Calculated properties

The Sc–H complex (Sc(Al)–H(i)) in Al1 N1 (charge 0, spin 1/2, about Cs symmetry, nucleus: Al with 4 N at 1.87 to 1.89 Å, 3.98 Å from the atom with the most spin) was studied in HSE06 (remark: this charge is never the stable one), where its e²qQ/h of ²⁷Al equals 1.48 MHz, its nuclear quadrupole coupling asymmetry η equals 0.63, its site spin magnetisation (Voronoi-cell integration) equals 0.011 electrons, its site-projected net spin of s character (PAW sphere) equals 0.003 electrons, its atomic p spin population ρp (PAW sphere) equals 0.005 electrons and its integrated d spin density inside the atomic PAW sphere equals 0.002 electrons.